Computed values

formula, space group, functional, result
"GaAs: GaAs with 3 As removed, in charge state −1, structure 77fd20", -, r2SCAN, E_rel (start = 0) -0.43 eV
NbOI2, C2, r2SCAN+rVV10, energy cost of exfoliation per unit area (ΔE_exf) 15.9 meV Å⁻²
tetragonal Cs3NaW2O8, P-4, r2SCAN, computed E_gap 5.0 eV
rhombohedral ScInF6, R-3, "r2SCAN, without spin-orbit coupling, averaged at 300 K", mean hole effective mass mh* 8.46 m_e